Simulation summary

YAu2Tl (space group Fm-3m, no. 225), at 1 GPa
functional: revTPSS
DOS near EF (about ±0.2 eV): 0.426 states/eV per atom
mean carrier speed at the Fermi energy: 8.668 10⁵ m/s

PbVO3 (space group Pm-3m, no. 221), on the lattice of PbSbO3
functional: SCAN
DOS near EF (about ±0.2 eV): 0.438 states/eV per atom
spin polarization ratio near the Fermi energy: 100 %
maximum local spin moment: 1.210 μB

PtPb4 (space group P4/nbm), at 1.5 GPa
functional: GGA-PBE
remark: doubtful: the k-mesh, or the interpolation on it, may be too coarse
DOS near EF (about ±0.2 eV): 0.488 states/eV per atom

L10 CuAu (space group P4/mmm, no. 123)
functional: PBEsol+D3(BJ)
DOS near EF (about ±0.2 eV): 0.281 states/eV per atom